Calculated properties

Calculations on the reaction Si2H6(g) → SiH3* + SiH3* (dissociative adsorption; SiH3 goes to the Ga atom and SiH3 to the As atom) at the two atoms of one dimer (bare Ga and bare As) on clean GaAs(001)-c(4×4)α surface (middle dimer in its block, cell area 1.28 nm²) with r2SCAN+rVV10 yield a R(Si-Ga) in the transition-state geometry, new bond of 2.46 Å, a R(Si-As) in the transition-state geometry, new bond of 2.72 Å, a TS bond length of the Si–Si bond that is cleaved of 3.19 Å and a lower bound on the magnitude of the imaginary frequency at the transition state of 66 cm⁻¹.

Calculations on the gas-phase conversion of Ti(CH3O)3I to Ti(CH3O)4 via protonolysis by CH3OH with release of HI with collision-limit rate theory on PW6B95-D3(BJ)//ωB97X-D3(BJ) (remark: the same calculation in ωB97M-V missed its lab check on rates; no saddle was found, and the real rate may be far lower; a second search found a slower path, over a saddle) yield a log10 of an upper bound on the high-pressure-limit rate coefficient in cm³ molecule⁻¹ s⁻¹ at 100 °C of -14.0, a log10 of an upper bound on the high-pressure-limit rate coefficient in cm³ molecule⁻¹ s⁻¹ at 200 °C of -13.2, a log10 of an upper bound on the high-pressure-limit rate coefficient in cm³ molecule⁻¹ s⁻¹ at 300 °C of -12.7 and a log10 of an upper bound on the high-pressure-limit rate coefficient in cm³ molecule⁻¹ s⁻¹ at 400 °C of -12.3.

With r2SCAN, we obtain for Be on Si's site next to Ga on Si's site in 4H-SiC [P63mc] (4H polytype, charge -1, on the Si site with 4 C at 1.89 to 1.90 Å, atom: Be with 4 C at 1.82 to 2.20 Å, part of the defect) (remark: the ground state's spin is unsure) a ground-state q_Bader(Be) of 1.64 e.

With PBEsol, we obtain for a 3-atom Bi cluster on monolayer WS2 (unreacted with the surface) (remark: the same calculation in r2SCAN+rVV10 missed its lab check) an energy difference between heaped or upright and flat-lying structures (former minus latter) of 0.18 eV.

With r2SCAN with HSE06 band edges, we obtain for Fe_Ga in gallium aluminum phosphide (Ga3AlP4) [P-43m, cubic] (ordered alloy) (remark: such peaks were too low in GaN; this method missed its lab check on levels) a PL peak position for radiative electron capture by the 0 charge state of 1.09 eV.

With harmonic transition-state theory on RPBE//rev-vdW-DF2, we obtain for the reaction Ta(N(CH3)2)5(NH3)* → Ta(HN(CH3)2)(N(CH3)2)4(NH2)* on N-terminated ε-TaN(10-11) (remark: further bonds break past the saddle) a log10 of the forward rate coefficient in s⁻¹ at 200 °C of -7.7, a log10 of the forward rate coefficient in s⁻¹ at 300 °C of -4.7, a log10 of the forward rate coefficient in s⁻¹ at 400 °C of -2.5 and a log10(k_rev/s⁻¹) at 300 °C of -16.0.

With PBEsol, we obtain for Si diffusion in bulk hcp Ru (remark: the same calculation in r2SCAN missed its lab check) a vacancy-mediated migration barrier of substitutional Si on Ru sites, as an Si–vacancy pair of 1.88 eV.

Calculations on the etch step (*NH)(*O)Si(OH)2 + H2O(g) → (*O)Si(OH)3 + *NH2 (H2O breaking the Si-N back bond; once the site has reacted with 1 H2O) on a-Si2N2O slab carrying 1.7 NH2, 3.4 OH and 3.4 NH per nm² of surface (Si center with bond distances of 1.62, 1.63 and 1.66 Å to O and 1.71 Å to N before reaction, 1.71 Å bond cleaved, 1.18 nm² simulation cell) with rev-vdW-DF2//r2SCAN+rVV10 (remark: not checked against measurements; one patch of a glass that a learned potential made; one site of one small amorphous model; the surface is metastable, as it has a lower form) yield an adsorption energy ΔE_ads of the unreacted species (more negative = more strongly bound) of -0.73 eV and a reaction energy at the most favourable site found (product relative to separated reactants) of 0.74 eV.